DFT results

Crystal	Symmetry	System	Method	Result
Co3NiCu2	C2/m, #12	(100) face, slab thickness = 6.2 Å	LDA	density of states within about 0.2 eV of the Fermi level 1.315 states/eV per atom; spin polarisation near the Fermi level -70.67 %; largest spin moment on one atom 1.577 μB
R8 germanium	R-3, #148	-	RPBE	density of states within about 0.2 eV of the Fermi level 0.110 states/eV per atom
titanium digermanide (TiGe2)	-	slab cut parallel to the (010) plane, ~11 Å thick	PBEsol	density of states within about 0.2 eV of the Fermi level 0.523 states/eV per atom
Al	-	(001) film, about 10 Å thick	PBEsol	density of states within about 0.2 eV of the Fermi level 0.477 states/eV per atom
Ga2NP	R3m, #160	-	r²SCAN+rVV10	density of states within about 0.2 eV of the Fermi level 0.061 states/eV per atom
Fe4CoPt5	P4/mmm, #123	(110) face, slab thickness = 3.8 Å	PBEsol	density of states within about 0.2 eV of the Fermi level 1.011 states/eV per atom; spin polarisation near the Fermi level -60.40 %; largest spin moment on one atom 3.093 μB
Pd	Fm-3m	(111) surface, 17.9 Å film	r²SCAN+SOC	density of states within about 0.2 eV of the Fermi level 2.010 states/eV per atom
TiTaCo2Si2	Pmn2_1, #31	(100) face, slab thickness = 5.5 Å	PBE	density of states within about 0.2 eV of the Fermi level 0.908 states/eV per atom